We ran PBEsol on a neutral vacant Mo site (VMo) in cesium aluminum molybdate (CsAlMo2O8) (space group P-3m1, trigonal) (vs. pure elements, 36 atoms/cell) and found that its formation energy E_f is 16.74 eV. We ran r²SCAN on a neutral vacant Si site (VSi) in 3C-silicon carbide (Si-rich limit, 32-atom supercell) and found that its formation energy E_f is 7.96 eV. We ran MACE-MPA-0 (machine-learned potential) on a neutral native In interstitial (In_{i}) in ordered In0.5Ga0.375Al0.125N (space group P3m1, trigonal) (vs. pure elements, 48 atoms/cell) (remark: doubtful: the cell, or its vacuum, may be too small for this result) and found that its formation energy E_f is 4.71 eV. We ran PBEsol on a neutral vacant C site (VC) in Si3C (space group P-4m2, tetragonal) (32-atom supercell at +1.2% equibiaxial strain parallel to (001), C-rich growth conditions) and found that its formation energy E_f is 0.92 eV. When a neutral vacant Sr site (VSr) (9-fold site) in strontium titanate (SrTiO3) (space group P6_3/mmc, hexagonal) (vs. pure elements, 30 atoms/cell) is calculated with PBE (remark: doubtful: it includes the strain energy of another functional's geometry), the formation energy E_f is 8.50 eV. When a neutral Ti antisite on the Mo site (TiMo) in TiMoN (space group P3m1, trigonal) (vs. pure elements, 27 atoms/cell) is calculated with PBEsol, the formation energy E_f is -1.59 eV. We ran MACE-MPA-0 (machine-learned potential) on a neutral O vacancy (site 3 of 3) in BaPbTi2O6 (space group Imm2) (30-atom cell, from the pure elements) and found that its formation energy E_f is 4.96 eV. We ran PBE on a neutral Cu interstitial defect (Cu_{i}) in NaSb3F10 (space group P6_3, hexagonal) (vs. pure elements, 28 atoms/cell) and found that its formation energy E_f is 2.72 eV. When a neutral Al antisite on the In site (AlIn) (site 3 of 3) in ScIn3Al2N6 (space group P3m1, trigonal) (vs. pure elements, 36 atoms/cell) is calculated with MACE-MPA-0 (machine-learned potential), the formation energy E_f is -3.29 eV. We ran PET-OMat-S (machine-learned potential) on a neutral vacant N site (VN) (site 2 of 8) in ordered Sn0.5Ge1.5SiN4 (space group Pm, monoclinic) (vs. pure elements, 28 atoms/cell) and found that its formation energy E_f is 1.74 eV. We ran SevenNet-0 (machine-learned potential) on a neutral vacant Al site (VAl) in ordered CuAl0.5Ga0.5S2 (space group P-3m1, trigonal) (vs. pure elements, 32 atoms/cell) and found that its formation energy E_f is 3.87 eV. When a neutral Se antisite on the S site (SeS) (site 2 of 3) in ordered CdS0.75Se0.25 (space group P3m1, trigonal) (vs. pure elements, 32 atoms/cell) is calculated with LDA, the formation energy E_f is 0.30 eV.